crystal, space group, case, theory, calculated band-gap energy [eV]
Ta4IrCu3, Pmmm, +1.5% uniaxial strain along [010], optB86b-vdW, 0.00